Relaxed structures from a DFT study of these cases:
- an O vacancy with added 2 H near the interface of SiO2 on the polar faces of GaN
- an O vacancy near the interface of SiO2 on the polar faces of GaN

They can include metastable forms and reference structures, such as a clean host or a free molecule. Learned potentials proposed many of the starting structures, and made any amorphous part.

A periodic cell (Ga79H8N75O72Si33), relaxed in r2SCAN:
267
Lattice="11.4786 0 0 -0.4415 11.4701 0 0.483 -0.349 25.1699" pbc="T T T"
N 2.286 8.853 0.389
N 8.474 7.248 0.516
N 4.598 11.134 0.599
N 9.377 4.219 0.696
N 6.244 4.922 0.717
N 3.206 5.71 0.656
N 0.112 6.506 0.703
N 5.42 8.044 0.683
N 10.707 9.6 0.838
N 7.725 10.39 0.843
N 1.89 0.481 0.866
N 10.313 1.219 0.915
N 7.2 1.957 0.892
N 0.988 3.48 0.899
N 4.118 2.726 1
Ga 1.89 7.055 1.209
Ga 4.067 9.366 1.194
Ga 8.009 5.472 1.257
Ga 4.968 6.224 1.321
Ga 10.264 7.769 1.266
Ga 7.201 8.583 1.33
Ga 1.029 10.104 1.327
Ga 6.76 0.143 1.385
Ga 3.726 0.891 1.371
Ga 8.977 2.467 1.439
Ga 11.114 4.772 1.364
Ga 0.556 1.714 1.536
Ga 5.888 3.224 1.506
Ga 2.757 3.991 1.463
Ga 9.453 10.921 1.504
N 8.054 5.518 3.249
N 1.901 7.056 3.217
N 10.252 7.795 3.25
N 4.085 9.334 3.202
N 6.75 0.141 3.344
N 3.677 0.901 3.345
N 11.141 4.744 3.324
N 4.975 6.272 3.279
N 7.189 8.558 3.28
N 1.022 10.083 3.283
N 0.58 1.687 3.447
N 8.95 2.459 3.391
N 5.87 3.215 3.427
N 2.762 3.988 3.389
N 9.415 10.865 3.425
Ga 3.214 5.788 3.939
Ga 0.126 6.541 3.898
Ga 8.505 7.28 3.936
Ga 5.407 8.061 3.903
Ga 2.348 8.82 3.918
Ga 1.913 0.387 3.979
Ga 10.28 1.188 4.038
Ga 7.187 1.923 4.008
Ga 4.089 2.694 4.004
Ga 0.991 3.492 4.007
Ga 9.369 4.264 3.965
Ga 6.307 5.021 3.968
Ga 10.74 9.558 3.952
Ga 7.632 10.335 3.975
Ga 4.544 11.089 3.96
N 1.895 0.388 5.929
N 7.172 1.926 5.946
N 0.994 3.472 5.937
N 9.367 4.256 5.916
N 6.301 5.015 5.92
N 3.228 5.773 5.889
N 0.128 6.533 5.874
N 8.504 7.287 5.9
N 5.423 8.058 5.883
N 2.349 8.834 5.885
N 10.746 9.568 5.904
N 7.633 10.333 5.93
N 4.546 11.096 5.925
N 10.282 1.173 5.982
N 4.079 2.701 5.955
Ga 8.935 2.464 6.543
Ga 11.145 4.744 6.533
Ga 1.906 7.046 6.504
Ga 10.27 7.799 6.536
Ga 6.754 0.138 6.571
Ga 3.653 0.9 6.559
Ga 0.593 1.68 6.572
Ga 5.858 3.228 6.556
Ga 2.751 4.004 6.554
Ga 8.049 5.52 6.591
Ga 4.982 6.282 6.568
Ga 7.183 8.555 6.567
Ga 4.111 9.315 6.568
Ga 1.017 10.085 6.577
Ga 9.412 10.827 6.552
N 1.929 7.047 8.432
N 6.764 0.14 8.529
N 3.644 0.903 8.511
N 0.606 1.67 8.53
N 8.92 2.456 8.471
N 5.845 3.231 8.505
N 2.72 4.013 8.498
N 11.139 4.718 8.478
N 4.989 6.275 8.534
N 10.262 7.799 8.492
N 7.195 8.559 8.536
N 4.127 9.315 8.545
N 9.433 10.812 8.502
N 8.031 5.511 8.557
N 1.017 10.092 8.555
Ga 10.267 1.175 9.022
Ga 0.159 6.523 9.003
Ga 7.163 1.949 9.137
Ga 4.05 2.73 9.067
Ga 9.371 4.223 9.134
Ga 2.336 8.795 9.144
Ga 4.545 11.131 9.129
Ga 1.909 0.397 9.23
Ga 0.977 3.463 9.185
Ga 6.263 4.987 9.241
Ga 3.215 5.775 9.179
Ga 8.51 7.286 9.2
Ga 5.459 8.028 9.209
Ga 10.747 9.544 9.21
Ga 7.672 10.341 9.174
N 10.232 1.183 10.901
N 0.224 6.521 10.869
N 3.987 2.759 10.953
N 7.124 1.953 11.087
N 9.355 4.204 11.073
N 3.227 5.766 11.103
N 2.373 8.797 11.093
N 7.738 10.365 11.123
N 4.534 11.149 11.112
N 0.901 3.431 11.211
N 8.508 7.269 11.181
N 5.484 8.049 11.232
N 1.929 0.405 11.291
N 6.215 4.954 11.255
N 10.791 9.485 11.251
Ga 4.127 9.339 11.487
Ga 11.105 4.842 11.607
Ga 6.797 0.157 11.711
Ga 3.749 1.046 11.746
Ga 0.436 1.575 11.7
Ga 8.92 2.414 11.674
Ga 5.72 3.117 11.729
Ga 10.349 7.595 11.672
Ga 9.537 10.904 11.687
Ga 2.719 4 11.795
Ga 8.016 5.448 11.771
Ga 1.894 6.998 11.789
Ga 7.269 8.616 11.895
Ga 1.095 10.031 11.92
Ga 4.913 6.264 11.963
O 10.632 6.035 13.062
O 10.948 0.307 13.195
O 4.885 2.025 13.209
H 2.73 3.942 13.319
H 1.682 6.93 13.298
O 8.928 1.977 13.436
O 6.633 -0.174 13.451
O 8.178 5.303 13.562
O 7.397 8.931 13.691
O 1.483 9.761 13.662
O 4.807 6.356 13.791
Si 9.602 5.571 14.245
Si 9.814 0.915 14.26
Si 7.062 10.349 14.415
Si 4.959 2.404 14.813
O 8.484 11.115 14.766
O 6.06 3.616 14.874
O 3.183 8.071 14.91
Si 2.389 9.48 14.95
O 10.129 4.236 14.965
O 3.534 10.64 14.995
Si 3.941 6.657 15.123
O 3.504 2.896 15.317
O 2.819 5.477 15.324
O 9.625 6.816 15.281
O 10.58 1.668 15.469
O 0.976 3.498 15.674
O 6.092 10.227 15.725
O 5.425 1.188 15.763
Si 10.889 3.194 15.934
Si 2.492 4.007 15.919
O 7.374 5.817 16.037
Si 4.731 11.068 16.008
Si 6.781 4.29 16.166
O 1.518 9.525 16.298
Si 8.518 6.927 16.442
O 4.792 6.762 16.542
O 7.906 3.267 16.704
O 8.174 8.505 16.652
O 10.486 9.864 16.862
O 5.628 4.416 17.305
O 10.353 3.337 17.475
O 2.638 4.074 17.505
Si 0.48 9.565 17.505
Si 9.003 9.634 17.487
O 4.234 10.783 17.523
O 8.091 10.956 17.686
Si 5.272 5.907 17.86
O 9.115 6.46 17.872
Si 8.822 3.183 18.049
O 0.495 8.139 18.297
O 0.922 10.76 18.528
O 6.602 6.407 18.696
O 8.574 1.8 18.833
Si 2.741 4.835 18.905
O 4.06 5.784 18.917
Si 8.005 0.3 19.003
O 9.349 9.167 19.007
Si 4.878 -0.21 19.06
O 8.358 4.344 19.09
Si 8.139 5.953 19.068
O 6.416 0.259 19.172
O 1.445 5.769 19.164
O 3.987 1.124 19.324
Si 0.986 7.265 19.573
O 2.869 3.626 19.951
Si 1.194 -0.185 20.059
O 4.036 10.015 20.055
O 2.279 8.004 20.201
O 1.627 1.358 20.291
Si 3.095 2.073 20.297
O 8.146 11.059 20.346
Si 9.424 10.077 20.354
O 8.613 6.594 20.467
O 10.691 11.069 20.465
O 11.247 7.103 20.651
Si 2.859 9.313 20.948
O 1.671 10.406 21.054
Si 9.787 7.345 21.298
O 9.49 8.928 21.47
O 3.885 2.203 21.7
O 5.424 0.133 22.333
O 3.181 8.816 22.485
Si 4.819 1.532 22.816
O 9.698 6.759 22.834
O 5.045 4.941 23.357
O 2.424 5.676 23.375
O 5.754 8.991 23.372
O 9.809 2.266 23.605
O 5.925 2.44 23.573
O 8.399 4.453 23.612
O 11.137 4.595 23.562
O 0.864 7.843 23.573
O 7.031 6.621 23.655
O 7.799 -0.203 23.814
O 1.153 1.269 23.768
Si 2.172 8.742 23.776
O 8.373 8.687 23.819
O 1.645 10.275 23.839
Ga 5.613 10.726 23.773
O 9.93 10.707 23.816
Ga 6.602 4.175 23.915
Ga 0.708 6.035 23.892
H 4.431 7.044 23.866
Si 8.573 7.106 23.948
O 3.743 1.008 23.975
Si 9.82 3.805 24.038
Ga 10.883 0.939 24.113
H 3.212 3.451 24.148
Si 3.612 4.871 24.058
Si 5.755 7.587 24.074
Si 8.468 10.219 24.244
Si 2.325 0.325 24.283
H 7.67 1.583 25.036
H 11.138 9.348 24.988
H 1.481 3.036 25.05
H 4.668 2.4 25.154

A periodic cell (Ga79H8N75O72Si33, charge +2), relaxed in r2SCAN:
267
Lattice="11.4786 0 0 -0.4415 11.4701 0 0.483 -0.349 25.1699" pbc="T T T"
N 2.343 8.829 0.347
N 8.532 7.148 0.476
N 3.244 5.732 0.626
N 5.549 8.05 0.603
N 4.591 11.136 0.575
N 9.442 4.19 0.719
N 6.284 4.929 0.668
N 0.148 6.517 0.697
N 1.916 0.497 0.801
N 10.327 1.192 0.848
N 10.742 9.592 0.809
N 7.753 10.351 0.828
N 7.229 1.943 0.852
N 1.034 3.482 0.859
N 4.147 2.73 0.973
Ga 4.111 9.344 1.145
Ga 1.907 7.093 1.235
Ga 8.073 5.428 1.345
Ga 5.022 6.264 1.296
Ga 10.313 7.767 1.291
Ga 1.075 10.106 1.29
Ga 6.771 0.125 1.37
Ga 3.732 0.89 1.39
Ga 9.011 2.425 1.446
Ga 11.182 4.779 1.391
Ga 7.315 8.538 1.374
Ga 0.571 1.704 1.495
Ga 5.914 3.205 1.481
Ga 2.793 3.982 1.475
Ga 9.485 10.904 1.484
N 5.011 6.271 3.232
N 1.932 7.054 3.205
N 10.28 7.785 3.247
N 4.129 9.315 3.152
N 1.058 10.081 3.241
N 6.778 0.131 3.313
N 3.703 0.897 3.331
N 11.177 4.741 3.322
N 8.084 5.498 3.269
N 7.24 8.536 3.284
N 0.602 1.684 3.401
N 8.981 2.444 3.374
N 5.901 3.212 3.387
N 2.795 3.99 3.373
N 9.447 10.857 3.395
Ga 3.247 5.79 3.941
Ga 0.159 6.537 3.921
Ga 5.441 8.057 3.907
Ga 2.386 8.825 3.909
Ga 10.777 9.558 3.949
Ga 4.573 11.075 3.95
Ga 1.932 0.384 3.972
Ga 10.314 1.174 4.039
Ga 7.213 1.914 4.005
Ga 4.122 2.689 4.006
Ga 1.023 3.478 4.011
Ga 9.411 4.238 3.986
Ga 6.325 5.01 3.98
Ga 8.547 7.266 3.974
Ga 7.668 10.334 3.978
N 1.916 0.385 5.909
N 7.195 1.922 5.928
N 4.106 2.699 5.938
N 1.02 3.465 5.926
N 9.395 4.247 5.915
N 6.323 5.01 5.91
N 3.258 5.772 5.873
N 0.156 6.528 5.872
N 8.533 7.277 5.908
N 5.451 8.051 5.866
N 2.377 8.832 5.862
N 10.774 9.563 5.889
N 7.66 10.328 5.915
N 4.571 11.089 5.899
N 10.309 1.167 5.967
Ga 11.174 4.736 6.548
Ga 1.935 7.045 6.509
Ga 6.777 0.133 6.571
Ga 3.676 0.894 6.554
Ga 0.618 1.675 6.582
Ga 8.96 2.453 6.552
Ga 5.882 3.223 6.565
Ga 2.776 4.001 6.559
Ga 8.074 5.509 6.607
Ga 5.007 6.279 6.579
Ga 10.301 7.797 6.551
Ga 7.209 8.552 6.576
Ga 4.137 9.312 6.568
Ga 1.043 10.083 6.579
Ga 9.44 10.822 6.558
N 1.949 7.044 8.428
N 6.784 0.137 8.516
N 3.663 0.9 8.495
N 0.627 1.668 8.527
N 8.94 2.452 8.469
N 5.865 3.231 8.5
N 2.739 4.012 8.491
N 11.159 4.716 8.48
N 5.009 6.274 8.53
N 10.285 7.796 8.491
N 7.216 8.556 8.53
N 4.149 9.312 8.529
N 1.038 10.089 8.546
N 9.455 10.81 8.495
N 8.05 5.505 8.559
Ga 10.288 1.172 9.031
Ga 0.18 6.521 9.019
Ga 7.181 1.945 9.141
Ga 4.068 2.727 9.067
Ga 9.391 4.218 9.149
Ga 2.359 8.794 9.146
Ga 4.564 11.128 9.126
Ga 1.929 0.394 9.236
Ga 0.996 3.461 9.2
Ga 3.236 5.773 9.186
Ga 8.531 7.283 9.207
Ga 5.478 8.027 9.217
Ga 10.767 9.541 9.219
Ga 7.693 10.34 9.177
Ga 6.279 4.985 9.256
N 10.248 1.183 10.904
N 4 2.757 10.945
N 0.238 6.52 10.882
N 7.137 1.952 11.082
N 9.368 4.204 11.085
N 3.242 5.767 11.104
N 2.393 8.797 11.088
N 7.754 10.365 11.119
N 4.548 11.15 11.097
N 0.914 3.432 11.217
N 8.524 7.266 11.177
N 5.498 8.049 11.229
N 10.803 9.484 11.243
N 1.943 0.404 11.288
N 6.222 4.958 11.266
Ga 4.145 9.344 11.494
Ga 11.117 4.845 11.63
Ga 6.811 0.156 11.709
Ga 3.766 1.045 11.746
Ga 0.449 1.573 11.711
Ga 8.932 2.411 11.681
Ga 5.732 3.116 11.73
Ga 10.361 7.594 11.687
Ga 9.55 10.903 11.694
Ga 2.736 4 11.795
Ga 8.026 5.45 11.784
Ga 1.912 7 11.797
Ga 7.284 8.613 11.892
Ga 1.107 10.028 11.912
Ga 4.919 6.274 11.987
O 10.625 6.049 13.08
O 10.94 0.303 13.205
O 4.901 2.019 13.198
H 2.765 3.94 13.316
H 1.708 6.929 13.305
O 8.91 1.961 13.436
O 6.174 11.255 13.436
O 8.167 5.323 13.577
O 1.463 9.723 13.65
O 7.419 8.911 13.687
O 4.765 6.437 13.811
Si 9.797 0.904 14.267
Si 9.592 5.579 14.264
Si 7.055 10.324 14.406
Si 4.949 2.39 14.807
O 8.463 11.106 14.77
O 6.024 3.626 14.893
O 10.113 4.233 14.968
O 3.081 8.053 15.038
Si 2.346 9.491 14.96
O 3.53 10.616 14.952
Si 3.889 6.658 15.156
O 3.478 2.851 15.293
O 2.8 5.44 15.299
O 9.602 6.805 15.325
O 10.544 1.659 15.485
O 5.423 1.168 15.744
O 0.952 3.471 15.671
O 6.075 10.195 15.707
Si 10.864 3.184 15.937
Si 2.473 3.972 15.887
Si 4.72 11.047 15.97
O 7.328 5.823 16.074
Si 6.746 4.289 16.187
O 1.45 9.68 16.283
Si 8.477 6.929 16.465
O 4.728 6.721 16.595
O 7.885 3.276 16.714
O 8.124 8.504 16.674
O 10.389 9.935 16.842
O 5.607 4.388 17.345
O 10.331 3.334 17.484
O 2.645 4.043 17.474
Si 0.388 9.629 17.461
Si 8.927 9.66 17.488
O 4.21 10.771 17.489
O 7.976 10.952 17.704
Si 5.216 5.865 17.903
O 9.055 6.483 17.917
Si 8.8 3.181 18.054
O 0.395 8.154 18.167
O 0.795 10.769 18.563
O 8.533 1.803 18.843
O 6.535 6.365 18.779
Si 2.643 4.82 18.861
Si 4.798 -0.176 19.008
Si 7.913 0.324 19.005
O 4.003 5.714 18.975
O 9.312 9.212 19.017
O 8.342 4.334 19.119
O 1.344 5.772 19.051
Si 8.092 5.937 19.095
O 6.322 0.322 19.193
O 3.875 1.15 19.228
Si 0.917 7.287 19.424
O 2.652 3.617 19.932
O 2.261 7.994 19.979
O 3.945 10.078 20.046
Si 1.103 -0.224 20.107
Si 3.016 2.081 20.239
O 1.606 1.286 20.409
Si 9.33 10.115 20.367
O 8.042 11.078 20.359
O 8.584 6.559 20.522
O 11.215 7.21 20.575
O 10.598 11.096 20.552
Si 2.779 9.254 20.837
O 1.538 10.268 21.05
Si 9.764 7.405 21.245
O 9.345 8.948 21.488
O 3.949 2.314 21.559
O 3.113 8.606 22.319
O 5.404 0.251 22.394
H 4.838 5.489 22.362
Si 4.806 1.687 22.745
O 9.814 6.852 22.826
O 4.923 5.287 23.306
O 5.9 2.738 23.4
O 2.388 5.892 23.374
O 5.386 8.871 23.415
O 9.81 2.307 23.599
O 11.254 4.622 23.591
O 7.059 6.467 23.551
O 0.822 8.008 23.623
O 1.094 1.143 23.688
O 8.618 4.724 23.715
Si 2.255 8.741 23.701
O 2.065 10.343 23.735
O 7.683 -0.306 23.797
O 9.819 10.61 23.754
Ga 5.473 10.699 23.767
O 3.687 1.295 23.913
Ga 6.621 4.337 23.935
Ga 0.651 6.199 23.897
Si 8.701 6.47 23.916
O 7.964 8.58 23.862
H 3.209 3.575 23.984
Ga 10.825 0.853 24.055
Si 9.993 3.8 24.112
Si 3.463 5.009 24.102
Si 6.444 7.927 24.081
Si 2.385 0.383 24.223
Si 8.373 10.146 24.234
H 7.715 1.564 24.998
H 1.507 3.06 25.01
H 11.177 9.279 24.955
H 4.626 2.378 25.129

A periodic cell (Ga79H8N75O72Si33, charge +2), relaxed in r2SCAN:
267
Lattice="11.4786 0 0 -0.4415 11.4701 0 0.483 -0.349 25.1699" pbc="T T T"
N 2.321 8.861 0.37
N 8.506 7.104 0.468
N 3.238 5.79 0.606
N 5.546 8.048 0.611
N 4.583 11.131 0.567
N 9.429 4.161 0.707
N 6.275 4.882 0.681
N 0.146 6.472 0.681
N 1.885 0.476 0.805
N 1.034 3.475 0.82
N 10.72 9.55 0.794
N 7.742 10.345 0.837
N 10.319 1.175 0.854
N 7.212 1.924 0.866
N 4.125 2.731 0.925
Ga 4.113 9.345 1.152
Ga 3.708 0.89 1.35
Ga 8.049 5.39 1.346
Ga 5.048 6.254 1.303
Ga 1.893 7.108 1.258
Ga 10.278 7.727 1.263
Ga 1.042 10.104 1.3
Ga 6.755 0.11 1.375
Ga 2.79 4.012 1.397
Ga 11.167 4.735 1.395
Ga 7.309 8.525 1.369
Ga 0.564 1.705 1.487
Ga 8.991 2.398 1.45
Ga 5.891 3.177 1.501
Ga 9.475 10.884 1.488
N 5.008 6.264 3.235
N 1.914 7.052 3.208
N 10.27 7.767 3.224
N 4.118 9.309 3.155
N 1.039 10.072 3.247
N 6.766 0.118 3.319
N 3.688 0.893 3.305
N 2.786 3.993 3.317
N 11.165 4.727 3.316
N 8.075 5.48 3.27
N 7.234 8.525 3.283
N 0.593 1.682 3.393
N 8.969 2.43 3.376
N 5.884 3.197 3.4
N 9.439 10.845 3.397
Ga 3.24 5.779 3.926
Ga 0.143 6.525 3.918
Ga 5.434 8.052 3.907
Ga 2.375 8.824 3.911
Ga 10.763 9.541 3.946
Ga 4.556 11.075 3.943
Ga 1.922 0.379 3.962
Ga 10.308 1.165 4.036
Ga 7.2 1.899 4.009
Ga 4.097 2.684 3.988
Ga 1.026 3.474 3.994
Ga 9.399 4.223 3.987
Ga 6.315 4.997 3.982
Ga 8.537 7.251 3.967
Ga 7.657 10.323 3.977
N 1.907 0.38 5.901
N 7.186 1.916 5.93
N 4.09 2.695 5.925
N 1.016 3.462 5.911
N 9.388 4.24 5.914
N 6.315 5.004 5.91
N 3.248 5.766 5.861
N 0.146 6.521 5.866
N 8.525 7.27 5.902
N 5.442 8.048 5.865
N 2.368 8.828 5.861
N 10.764 9.553 5.885
N 7.651 10.323 5.915
N 4.558 11.087 5.895
N 10.302 1.161 5.964
Ga 3.665 0.892 6.549
Ga 11.167 4.729 6.542
Ga 1.927 7.04 6.501
Ga 10.291 7.79 6.55
Ga 6.766 0.127 6.569
Ga 0.612 1.673 6.574
Ga 8.951 2.446 6.55
Ga 5.869 3.216 6.559
Ga 2.768 3.998 6.554
Ga 8.066 5.503 6.604
Ga 4.998 6.275 6.574
Ga 7.202 8.546 6.573
Ga 4.129 9.31 6.565
Ga 1.033 10.079 6.574
Ga 9.432 10.816 6.555
N 1.943 7.043 8.421
N 6.776 0.136 8.515
N 3.655 0.9 8.492
N 0.62 1.668 8.519
N 8.933 2.451 8.466
N 5.855 3.228 8.495
N 2.731 4.011 8.486
N 11.154 4.713 8.474
N 5.002 6.272 8.526
N 10.278 7.794 8.489
N 7.209 8.554 8.527
N 4.141 9.312 8.527
N 1.03 10.089 8.541
N 9.448 10.807 8.492
N 8.043 5.504 8.555
Ga 10.281 1.171 9.026
Ga 0.175 6.518 9.012
Ga 7.173 1.945 9.138
Ga 4.06 2.726 9.065
Ga 9.385 4.218 9.145
Ga 2.351 8.793 9.142
Ga 4.556 11.129 9.126
Ga 1.921 0.395 9.232
Ga 0.99 3.459 9.198
Ga 3.228 5.772 9.182
Ga 8.524 7.282 9.205
Ga 5.472 8.027 9.212
Ga 10.761 9.54 9.216
Ga 7.686 10.339 9.173
Ga 6.273 4.984 9.251
N 10.242 1.185 10.898
N 3.994 2.761 10.944
N 0.236 6.522 10.874
N 7.132 1.957 11.079
N 9.364 4.209 11.08
N 3.237 5.768 11.099
N 2.386 8.799 11.085
N 7.749 10.368 11.115
N 4.543 11.154 11.101
N 0.909 3.433 11.216
N 8.519 7.271 11.174
N 5.494 8.053 11.226
N 10.8 9.488 11.245
N 1.937 0.407 11.281
N 6.221 4.961 11.26
Ga 4.139 9.345 11.491
Ga 11.114 4.848 11.624
Ga 6.808 0.161 11.704
Ga 3.757 1.05 11.742
Ga 0.441 1.573 11.716
Ga 8.928 2.416 11.674
Ga 5.726 3.121 11.73
Ga 10.358 7.596 11.682
Ga 9.546 10.908 11.689
Ga 2.729 4.003 11.798
Ga 8.023 5.455 11.783
Ga 1.907 7.002 11.793
Ga 7.281 8.619 11.892
Ga 1.105 10.033 11.912
Ga 4.916 6.275 11.975
O 10.629 6.063 13.069
O 10.957 0.328 13.195
O 4.891 2.054 13.205
H 2.754 3.954 13.323
H 1.705 6.936 13.303
O 6.634 -0.182 13.438
O 8.927 1.985 13.434
O 8.173 5.346 13.576
O 7.42 8.934 13.685
O 1.476 9.758 13.653
O 4.769 6.427 13.798
Si 9.816 0.928 14.263
Si 9.6 5.598 14.26
Si 7.072 10.35 14.405
Si 4.962 2.432 14.811
O 8.488 11.123 14.76
O 6.047 3.658 14.886
O 10.128 4.25 14.957
O 3.113 8.082 15
Si 2.371 9.517 14.955
O 3.549 10.648 14.95
Si 3.917 6.687 15.149
O 3.505 2.899 15.339
O 9.629 6.825 15.32
O 2.827 5.478 15.357
O 10.569 1.683 15.478
O 5.45 1.206 15.732
O 0.972 3.506 15.68
O 6.096 10.231 15.711
Si 10.883 3.211 15.932
Si 2.488 4.008 15.934
Si 4.742 11.089 15.962
O 7.369 5.84 16.076
Si 6.765 4.315 16.185
O 1.489 9.677 16.293
Si 8.514 6.949 16.47
O 4.788 6.789 16.561
O 7.889 3.29 16.724
O 8.158 8.523 16.68
O 10.432 9.932 16.855
O 5.612 4.438 17.328
O 10.345 3.368 17.475
O 2.607 4.067 17.534
Si 0.432 9.652 17.479
Si 8.966 9.672 17.501
O 4.225 10.844 17.481
O 8.027 10.974 17.708
Si 5.255 5.93 17.875
O 9.097 6.504 17.92
Si 8.82 3.209 18.054
O 0.464 8.202 18.234
O 0.828 10.823 18.552
O 6.574 6.415 18.745
O 8.585 1.828 18.848
Si 2.693 4.888 18.896
O 4.026 5.812 18.925
Si 4.84 -0.115 18.999
Si 7.961 0.35 19.006
O 9.346 9.227 19.031
O 8.358 4.363 19.115
Si 8.116 5.967 19.092
O 6.368 0.367 19.176
O 1.405 5.838 19.16
O 3.924 1.213 19.26
Si 0.947 7.348 19.515
O 2.774 3.718 20.014
O 3.99 10.116 20
Si 1.124 -0.118 20.076
O 2.237 8.089 20.152
O 1.575 1.426 20.301
Si 3.043 2.139 20.253
Si 9.365 10.131 20.38
O 8.081 11.101 20.362
O 8.588 6.587 20.523
O 11.213 7.223 20.622
O 10.639 11.112 20.555
Si 2.822 9.406 20.877
O 1.638 10.491 21.057
Si 9.755 7.413 21.28
O 9.371 8.969 21.509
O 3.882 2.264 21.648
O 5.341 0.114 22.318
O 3.185 8.902 22.4
H 2.334 4.471 22.629
Si 4.782 1.544 22.755
O 9.778 6.825 22.851
O 4.964 4.811 23.309
O 2.327 4.996 23.448
O 5.411 8.872 23.424
O 5.961 2.415 23.495
O 11.172 4.519 23.507
O 1.128 7.643 23.455
O 9.722 2.242 23.607
O 7.018 6.47 23.556
O 1.06 1.186 23.691
O 8.549 4.66 23.711
H 3.838 6.998 23.705
Si 2.269 8.738 23.733
Ga 5.493 10.684 23.747
O 7.691 -0.289 23.799
O 1.618 10.224 23.83
O 9.821 10.588 23.769
O 3.654 1.094 23.904
Ga 0.636 5.988 23.93
Si 8.639 6.391 23.906
O 7.965 8.593 23.872
Ga 6.517 4.127 23.954
Si 3.799 5.573 24.031
Ga 10.797 0.837 24.06
Si 9.911 3.736 24.102
Si 6.459 7.922 24.083
Si 2.281 0.305 24.222
Si 8.364 10.145 24.241
H 11.135 9.313 24.949
H 7.677 1.542 25.011
H 1.485 3.048 24.971
H 4.685 2.374 25.082
